PBEsol+D3(BJ) gives SrCaMgTe₃ (C2/c, no. 15) a hole effective mass m_h* harmonically averaged over directions of 0.317 m₀.
r²SCAN gives KBrF2 (P63/mmc) a hole effective mass m_h* harmonically averaged over directions of 2.268 m₀.
GGA-PBEsol gives BaO₃ (Aea2, no. 41) a hole effective mass m_h* harmonically averaged over directions of 2.307 m₀, a G_VRH of 17.74 GPa, a VRH Young's modulus of 47.84 GPa, a polycrystalline Poisson's ratio ν (Hill average) of 0.349 and an aggregate compressional wave velocity V_P of 4.029 km s⁻¹.
r²SCAN predicts that Y2ScCu3O6 (C2/m) (remark: doubtful) has a hole effective mass m_h* harmonically averaged over directions of 4.181 m₀.
BLYP predicts that MgZn₃Se₄ (P3m1, no. 156) has a hole effective mass m_h* harmonically averaged over directions of 0.277 m₀.
mBJ predicts that K₂ZnO₂ (I4/mmm, no. 139) (remark: doubtful) has a hole effective mass m_h* harmonically averaged over directions of 3.304 m₀.
r²SCAN gives MgCd₃S₂Te₂ (Fmm2, no. 42) a hole effective mass m_h* harmonically averaged over directions of 0.349 m₀ and a largest normal-mode wavenumber at the simulation cell's Brillouin-zone center of 316.3 cm^-1.
optB88-vdW gives ZnCd₅S₄Se₂ (Cm, no. 8) a hole effective mass m_h* harmonically averaged over directions of 0.278 m₀.
LDA predicts that SrPb2O2Cl2 (C2/m) (remark: doubtful) has a hole effective mass m_h* harmonically averaged over directions of 2.466 m₀.
LDA predicts that BeZn₂SSe₂ (Imm2, no. 44) has a hole effective mass m_h* harmonically averaged over directions of 0.317 m₀.
LDA gives Sr₅BaO₆ (C2/m, no. 12) a hole effective mass m_h* harmonically averaged over directions of 1.099 m₀.
r2SCAN+D3(BJ) gives Li₂BiSbO₄ (P2/m, no. 10) a hole effective mass m_h* harmonically averaged over directions of 1.110 m₀.
r2SCAN+SOC gives SrInS₂Cl (C2/m, no. 12) a hole effective mass m_h* harmonically averaged over directions of 1.008 m₀.
LAK gives Ca2MgSe3 (Immm) a hole effective mass m_h* harmonically averaged over directions of 0.501 m₀ and a median photon energy hν for optical transitions of 6.543 eV.
GGA-PBEsol predicts that YRhH₆ (R-3m, no. 166) has a hole effective mass m_h* harmonically averaged over directions of 0.222 m₀, a G_VRH of 50.98 GPa, a VRH Young's modulus of 127.2 GPa, a c11 of 172.8 GPa and a c12 of 47.06 GPa.
GGA-PBEsol predicts that Be₃CdSe₂Te₂ (R3m, no. 160) has a hole effective mass m_h* harmonically averaged over directions of 0.345 m₀, a G_VRH of 31.78 GPa, a VRH Young's modulus of 81.06 GPa, a c11 of 102.9 GPa and a c12 of 35.39 GPa.